Computed values

| Compound | Symmetry | System | Method | Result |
|---|---|---|---|---|
| tetragonal thallium monoselenide | No. 140 | - | RPBE | calculated gap between filled and empty levels 0.000 eV |
| (001) tetragonal Cu-Au-Sn compound CuAuSn surface | No. 139 | thickness t = 6.4 Å | PBE | work function 4.32 eV |